Simulation summary

| Compound | Space group | Theory | Result |
|---|---|---|---|
| MgWB4 | Immm | r2SCAN | density 7.93 g cm⁻³; energy above the convex hull of competing phases 14 meV/atom; cohesive energy (E_coh) 6.03 eV/atom; density of states at the Fermi energy 0.19 per eV per atom |
| SrCuPb | P63/mmc | PBEsol | density 7.45 g cm⁻³; density of states at the Fermi energy 1.01 per eV per atom |
| CrSb2S4I | C2/m | r²SCAN+rVV10 | density 4.69 g cm⁻³; energy above the convex hull of competing phases 51 meV/atom; cohesive energy (E_coh) 3.42 eV/atom |
| ThOsPO | P4/nmm | r2SCAN | density 11.94 g cm⁻³; cohesive energy (E_coh) 7.18 eV/atom; density of states at the Fermi energy 0.56 per eV per atom |
| TaSCl2 | C2/m | r²SCAN+rVV10 | density 5.21 g cm⁻³; energy above the convex hull of competing phases 228 meV/atom; cohesive energy (E_coh) 4.78 eV/atom |
| LuGeF7 | P21/c | r2SCAN | density 5.54 g cm⁻³; energy above the convex hull of competing phases -92 meV/atom; cohesive energy (E_coh) 5.00 eV/atom |
| Nb2TcH | I4/mcm | r2SCAN | density 8.64 g cm⁻³; cohesive energy (E_coh) 5.44 eV/atom; density of states at the Fermi energy 0.657 per eV per atom |
| PbZrS3 | Pnma | r²SCAN+rVV10 | density 5.65 g cm⁻³; energy above the convex hull of competing phases 33 meV/atom; cohesive energy (E_coh) 4.99 eV/atom |
| BaGa4As4O13 | I-4 | r2SCAN | density 3.49 g cm⁻³; energy above the convex hull of competing phases 134 meV/atom; cohesive energy (E_coh) 4.54 eV/atom |
| AlHS2 | Pmn21 | r2SCAN | density 1.96 g cm⁻³; cohesive energy (E_coh) 3.77 eV/atom |
| Ba3AcGaSi7 | P-6m2 | r2SCAN | density 5.02 g cm⁻³; energy above the convex hull of competing phases 55 meV/atom; cohesive energy (E_coh) 4.23 eV/atom; density of states at the Fermi energy 0.52 per eV per atom |
| MgPdZn | P4/nmm | PBEsol | density 6.63 g cm⁻³; density of states at the Fermi energy 0.37 per eV per atom |
| Rb2TlGe3F9 | P3c1 | r2SCAN | density 4.19 g cm⁻³; energy above the convex hull of competing phases 89 meV/atom; cohesive energy (E_coh) 3.99 eV/atom |
| Li2IrSi3 | P63/mmc | r2SCAN | density 5.70 g cm⁻³; cohesive energy (E_coh) 4.56 eV/atom; density of states at the Fermi energy 0.24 per eV per atom |
| Hg2Cd | I4/mmm | r2SCAN | density 11.92 g cm⁻³; energy above the convex hull of competing phases 8 meV/atom; cohesive energy (E_coh) 0.66 eV/atom; density of states at the Fermi energy 0.28 per eV per atom |
| Ni2SnAs | P-6m2 | r2SCAN | density 8.34 g cm⁻³; energy above the convex hull of competing phases 44 meV/atom; cohesive energy (E_coh) 4.10 eV/atom; density of states at the Fermi energy 0.59 per eV per atom |
| NaCdAsTe3 | R3m | r2SCAN | density 5.31 g cm⁻³; cohesive energy (E_coh) 2.40 eV/atom |
| KAgMg2F6 | I-42m | r2SCAN | density 4.20 g cm⁻³; cohesive energy (E_coh) 4.41 eV/atom |
| Pb2MgMoO6 | R3 | r2SCAN | density 8.21 g cm⁻³; energy above the convex hull of competing phases 50 meV/atom; cohesive energy (E_coh) 4.98 eV/atom |
| Pt2HgZn | Pmmm | r2SCAN | density 17.03 g cm⁻³; energy above the convex hull of competing phases 92 meV/atom; cohesive energy (E_coh) 3.61 eV/atom; density of states at the Fermi energy 0.21 per eV per atom |
| TaNbS | P4/nmm | vdW-DF-cx | density 10.25 g cm⁻³; energy above the convex hull of competing phases 0 meV/atom; density of states at the Fermi energy 0.56 per eV per atom |
| Sc3CuN | R-3c | r²SCAN+rVV10 | density 4.38 g cm⁻³; energy above the convex hull of competing phases -1 meV/atom; cohesive energy (E_coh) 5.34 eV/atom; density of states at the Fermi energy 0.72 per eV per atom |
| MgNi2Ga | Fm-3m | r2SCAN | density 7.01 g cm⁻³; energy above the convex hull of competing phases 41 meV/atom; cohesive energy (E_coh) 3.77 eV/atom; density of states at the Fermi energy 0.56 per eV per atom |
| Tc5ZnGa3Si6 | Cc | r2SCAN | density 7.77 g cm⁻³; energy above the convex hull of competing phases 62 meV/atom; cohesive energy (E_coh) 5.05 eV/atom |